Simulation summary

Ag5(PO4)F2 in Amm2, holes; HSE06 + spin-orbit coupling; Seebeck coefficient α for a doping density of 1e+18/cm³ at 900 K 760 uV/K; Seebeck coefficient α for a doping density of 1e+19/cm³ at 900 K 563 uV/K; Seebeck coefficient α for a doping density of 1e+20/cm³ at 900 K 365 uV/K; Seebeck coefficient α for a doping density of 1e+21/cm³ at 900 K 166 uV/K